InAlF4 (Pmc21), (100) surface by DFT (r2SCAN) => surface energy 0.13 J/m2
(11-21)-oriented hexagonal WCrSi4 surface (P6422), spin-paired calculation by DFT (r2SCAN) => surface energy 2.13 J/m2
(111)-oriented monoclinic Cr3MnB8 surface (Pm) by DFT (r2SCAN) => surface energy 2.33 J/m2
(100)-oriented cubic SbTe surface (Fm-3m) by r2SCAN+rVV10 => surface energy 0.35 J/m2
(110)-oriented orthorhombic LaBiO2Te surface (Cmcm) by DFT (r2SCAN) => surface energy 0.54 J/m2
(10-11)-oriented hexagonal Ba3PbO surface (P63/mmc) by DFT (r2SCAN) (remark: may be polar) => surface energy 0.51 J/m2
(331)-oriented spinel MgFe2O4 surface by r2SCAN+U (remark: may be polar) => surface energy 1.63 J/m2
(111)-oriented spinel MnCr2S4 surface (Fd-3m) by DFT (r2SCAN) => surface energy 1.01 J/m2
(100)-oriented orthorhombic Mg2NiZnGeSi surface (Pmm2), spin-paired calculation by DFT (r2SCAN) => surface energy 1.05 J/m2
(111)-oriented tetragonal LiCu2S2 surface (I-42d) by DFT (r2SCAN) => surface energy 0.46 J/m2
(11-26)-oriented rhombohedral V3ON surface (R-3) by DFT (r2SCAN) => surface energy 1.79 J/m2
Sc3S4 (C2/m), (31-1) surface by DFT (r2SCAN) => surface energy 0.56 J/m2